HCHO adsorbed on the clean α-Al2O3(0001) surface, coverage 0.73 per nm², intact | r2SCAN+rVV10 | sum of the net atomic Bader charges over the adsorbate: -0.31 e | change in vacuum level on adsorption: 0.36 eV
SiCl3CH2CHCH2* → CH2CHCH2* + SiCl3* step on the Si-terminated IrSi(011) surface, indexed with b < a < c | harmonic transition-state theory on RPBE//rev-vdW-DF2 | base-10 logarithm of the forward reaction rate constant in s⁻¹ at 200 °C: -3.0 | base-10 logarithm of the forward reaction rate constant in s⁻¹ at 300 °C: 0.0 | base-10 logarithm of the forward reaction rate constant in s⁻¹ at 400 °C: 2.1 | log₁₀(k_−1/s⁻¹), reverse step, per site with θ = 1 for each reacting adsorbate, T = 300 °C: -7.2 | log10 of the reaction probability per incident gas molecule at 300 °C: -18.9
SiO2 glass with six Si atoms per OH group (represented by Si36O75H6), reaction Si-O + NH3 → Si-NH2 + H-O of one molecule with one Si-O bond, at one 1.61 Å bond picked as typical, with the attacked Si bonded to 4 O, and the leaving O to 2 Si at an angle of 156° to the bond | r2SCAN on r2SCAN+rVV10 geometries (remark: barely checked against measurements; the glass is a bond-switching model; probably about 0.2 eV too low, to judge by coupled cluster on molecules) | saddle-point energy (isolated molecule + pristine glass taken as zero): 1.75 eV | ΔE‡ relative to the molecule's lowest minimum beside the bond: 1.86 eV
wurtzite AlN with Mg on 2.08% of the cation sites and O on 2.08% of the anion sites, stress-free, one quasi-random Al47MgN47O cell, single domain | HSE06 (remark: not checked against measurements) | elastic constant C11: 400 GPa | elastic constant C12: 140 GPa | elastic constant C13: 110 GPa | elastic constant C33: 371 GPa | elastic constant C44: 121 GPa
monoclinic HfO2(001) hydroxylated to 7.6 bridged OH groups/nm², Hf atom (in C9H24HfN3; bonded to 3 N, and to 3 O of the surface) of the adsorbed product of the step O-H* + Hf(NEtMe)4 → O-Hf(NEtMe)3* + HNEtMe, coverage 0.95 per nm² | HSE06 ΔSCF on r2SCAN+rVV10 geometries (remark: its lab check passed, but had no case like this; its calibration, in a metal, may not carry over; the product may have lower forms; less sure for a transition metal in a compound) | Hf 4f7/2 XPS binding energy referred to the vacuum level of the surface before adsorption and calibrated to a single measured peak: 20.64 eV
TiC (Fm-3m), cleavage on the (111) plane, with a stepped cut in a cell of 6.12 × 6.12 Å at 60° | PBEsol on rescaled r2SCAN geometries (remark: not checked against measurements; may be of another magnetic state) | relaxed work of separation W_sep for the lowest-energy structure found with r2SCAN (both surfaces combined): 6.37 J/m^2
elementary step CH2CNCH* + * → CHCNCH* + H* on Ir(111) | optB88-vdW//rev-vdW-DF2 (remark: not checked against measurements) | surface reaction energy ΔE, each adsorbate in its own cell: -0.17 eV
cubic Cu3Au (Pm-3m), slip by 1/2[1-10] on the (111) plane, between atomic planes 2.19 Å apart, under 2% compressive biaxial strain in the plane | PBEsol on r2SCAN geometries (remark: not checked against measurements) | unstable SFE with both in-plane and out-of-plane relaxation: 275 mJ/m²
triclinic ordered Hf0.5Zr0.5O2 (P-1), Er dopant on a Hf site (Er_Hf), an ordered alloy | HSE06 (remark: not checked against measurements) | upper limit of the stable charge-state range: 1 e | q_min (lowest stable charge state): -1 e
α-cristobalite SiO2(101) with 4.9 single silanols per nm², N atom (in C9H27N3Sn; bonded to H, 2 C and Sn) of reacted Sn(iPr)(NMe2)3 (turned into C9H27N3Sn (with H2 from the slab, on O)), coverage 0.61 per nm² | r2SCAN on r2SCAN+rVV10 geometries (remark: other products may be lower) | N Bader charge (ground state): -1.21 e | QTAIM charge of N in the presence of the core hole, including the hole's charge: -1.23 e | ΔN_Bader of the adsorbate (core-hole state minus ground state, overestimates charge transfer): 0.09
the reaction Ta(CH3O)5(g) + 2 SiH4(g) → TaSi2(s) + 5 CO(g) + 23/2 H2(g) | rev-vdW-DF2 (remark: this method missed its lab check, putting depositions too far uphill) | electronic contribution to the reaction energy: 9.96 eV | ΔG_rxn (200 °C, each gas at 1 bar): -0.08 eV | ΔG_rxn (300 °C, each gas at 1 bar): -1.76 eV | ΔG_rxn (400 °C, each gas at 1 bar): -3.46 eV
W-site Nb paired with a neighbouring S vacancy in free-standing ML 2H-WS2 | HSE06 (remark: such values missed their lab check) | transition level ε(+1/0) measured from the VBM: -0.26 eV | transition level ε(+1/0) measured down from the CBM: 2.62 eV | ε(+1/0) vs. vacuum: -6.37 eV | transition level ε(0/-1) measured from the VBM: 0.65 eV | transition level ε(0/-1) measured down from the CBM: 1.71 eV | ε(0/-1) vs. vacuum: -5.46 eV
(Ca, Si)-codoped w-GaN with Ca on 4.17% and Si on 4.17% of cation sites, stress-free, one quasi-random Ga44Ca2Si2N48 cell | r²SCAN (remark: the same calculation in r2SCAN+rVV10 missed its lab check) | εxx^∞ (x ⊥ c): 5.36 | electronic dielectric constant along [0001]: 5.51
the gas-phase dissociation Ta(NtBu)Br2⁺ → Ta(NtBu)Br + Br⁺ | ωB97M-V//ωB97X-D3(BJ) (remark: not checked against measurements; a ground state's spin is unsure; spin-contaminated) | E_diss at 0 K: 8.63 eV
gaseous Ir(OAc)3, name: tris(acetato)iridium | ωB97M-V without VV10//ωB97X-D3(BJ) (remark: not checked against measurements) | α_iso (static, electronic): 18.9 Å^3
adsorbate-free α-Fe2O3(01-12), reaction Fe* + HCOOH(g) → Fe(HCOO)* + H* (on O) at a top Fe atom (originally bonded to 5 O), 1.35 nm² cell | RPBE//r2SCAN+rVV10 (remark: not checked against measurements) | ligand-uptake reaction energy: -0.91 eV
gaseous GaHCl2, name: dichlorohydridogallium | binary-encounter-Bethe (BEB) theory on Hartree-Fock orbitals with an ωB97M-V threshold (remark: not checked against measurements) | total electron-impact ionization cross section at the peak: 9.35 Å² | electron energy at the ionization cross section maximum: 72 eV
decomposition SiCl2F* → SiClF* + Cl* over Ni-terminated δ-Ni2Si(100), indexed with b < a < c | r2SCAN+rVV10//rev-vdW-DF2 (remark: the same calculation in rev-vdW-DF2 missed its lab check; only an estimate, as no saddle converged) | activation energy (Ea) relative to the adsorbed reactant state: 0.07 eV
adsorbed SiOH on Ru(10-15) | rev-vdW-DF2 (remark: this method missed its lab check) | energy of formation from H2O(g), SiH4(g) and H2(g): -3.31 eV
C in an interstitial position at the (011) twin GB of C54 TiSi2, one solute atom per 1.13 nm², with a the shortest axis and c the longest | r²SCAN (remark: not checked against measurements; the fracture surfaces are metastable) | change in Griffith work of interfacial separation per solute atom (Rice-Wang, negative if embrittling), solute kept at the site where cleavage finds it: -1.36 eV | solute-induced change in work of separation, without solute migration to a more stable surface site: -0.19 J/m^2 | free-surface segregation energy from an interstitial site in bulk TiSi2 (negative if bound), solute left where the cleavage finds it: -1.50 eV
Hf0.5Zr0.5O2 in the tetragonal P42/nmc structure with Tb replacing 12.5% of the cations, charge-balanced by vacancies on 3.12% of the O sites, stress-free, one quasi-random Hf14Zr14Tb4O62 cell | r2SCAN+rVV10 (remark: the tetragonal cell is distorted, and is tetragonal only on average; nearer to cubic than to tetragonal) | mean Z* of Tb: 4.04 e | mean Z* of Hf: 5.24 e | mean Z* of Zr: 5.35 e | mean Z* of O: -2.65 e
GeH4 precursor or reactant on an unpassivated β-Ga2O3(010) surface, coverage 0.73 per nm², reacted: split into GeH3 (on O) and H (on Ga), 1 Ge-H bond opened | HSE06-D3//r2SCAN+rVV10 (remark: not checked against measurements; the surface is metastable, as it has a lower form; other products may be lower) | adsorption energy of the reacted state relative to the gas-phase molecule (negative if exothermic): -1.79 eV
Al-Sb bond breaking by HCl(aq) in AlSb modeled as an Al(OH)2(H2O)-SbH2 cluster, 3 further explicit waters, etchant at 1 mol/L, its parts already together, an alternative to the lowest path found, direct path with no adduct | ωB97M-V/SMD//B3LYP-D4 (remark: this method missed its lab check; the metal has fewer neighbors than in many solids, so may react far more easily than its film; the metal may hold too few waters; ωB97M-V's barriers on metals are below measured ones) | ΔG‡ at 25 °C (maximum rise in G from the reactants or any prior minimum): 58.8 kJ mol⁻¹
a-InGaZnO (In:Ga:Zn = 3:1:2), O atom (bonded to 2 In and 1 Ga; 2.85 Å from the defect) at interstitial H (charge +1; as a hydroxyl; nearest metals Zn at 2.2 Å, Ga at 2.5 Å, Ga at 2.8 Å, Zn at 2.8 Å and In at 3.0 Å) | HSE06 on r2SCAN geometries (remark: such values missed their lab check; a learned potential made the glass) | ¹⁷O quadrupolar coupling constant C_Q: 4.50 MHz
LaI3 → LaI2 + I (gas phase) | r2SCAN-D4//ωB97X-D3(BJ) (remark: not checked against measurements) | dissociation energy at 0 K: 3.86 eV
Al(CH3)3Cl + Ta(CH3)3Cl → Ta(CH3)4Cl + Al(CH3)2Cl reaction with all species adsorbed on Al-terminated Al3Ta(110) | optB88-vdW//rev-vdW-DF2 (remark: this method puts whole depositions too far uphill) | surface reaction energy ΔE, each adsorbate in its own cell: 0.34 eV
the reaction CH3NH2* → CH2NH2* + H* on Si-terminated MnP-type RhSi(011) (axes b < a < c) | optB88-vdW//rev-vdW-DF2 (remark: the same calculation in rev-vdW-DF2 missed its lab check) | activation energy (Ea) relative to the adsorbed reactant state: 1.59 eV | Ea,app (from the gas-phase reactant): 0.14 eV
interstitial O2 molecule in a-InGaZnO of composition In:Ga:Zn = 3:1:1, at a site beside a void where it rests at charge 0 as a triplet O2 molecule, with O bonded to no metal, and O bonded to no metal | HSE06 (relaxed in HSE06) (remark: a learned potential made the glass; not checked against measurements, and a related check on crystals missed; one site in one model) | transition level ε(0/-2) measured down from the CBM: 0.05 eV | transition level ε(0/-1) measured down from the CBM: 0.07 eV | transition level ε(-1/-2) measured down from the CBM: 0.03 eV
elementary step cyclo[CH(SiCl)CHCHCHCH]_ads → Cp_ads + SiCl_ads at the cobalt/silicon-terminated CoSi2(110) surface | rev-vdW-DF2 (remark: not checked against measurements) | surface reaction energy ΔE, each adsorbate in its own cell: -0.34 eV
gaseous MoO(NMe2)2, name: bis(dimethylamido)oxomolybdenum | ωB97X-D3(BJ) | ZPE correction: 4.592 eV
amorphous Al2O3 on an amorphous InGaZnO4 substrate, O atom (bonded to 2 Ga at 1.88 to 1.98 Å and 1 Zn at 1.97 Å; 2.9 Å from the defect's centre; 2.6 Å into the amorphous InGaZnO4 from the interface) at a Ga vacancy with added 2 H (charge -1; 2.0 Å into the amorphous InGaZnO4 from the interface) in a stack | PBEsol ΔSCF on HSE06 geometries (remark: atoms' shifts narrowly missed their lab check; one small model of the interface; includes a wider rearrangement of the stack; a lower structure may be missing) | ΔEB(O 1s) relative to the same atom in the defect-free system: -0.38 eV | O 1s initial-state shift referenced to the same atom without the defect: -0.46 eV | final-state contribution to the O 1s core-level shift relative to the same atom without the defect: 0.08 eV
wurtzite AlN (0001) film sandwiched between short-circuited MoO2-terminated SrMoO3(001) electrodes, 8 cation planes thick, cubic perovskite SrMoO3 strained to fit the film, single domain | LDA on r2SCAN+rVV10 geometries (remark: the same calculation in r2SCAN+rVV10 missed its lab check; an electrode reconstructed; an interface reacted; sensitive to spin; includes any change in the interface's bonding) | switching-induced shift of the electron injection barrier (P away from minus toward the electrode): 1.20 eV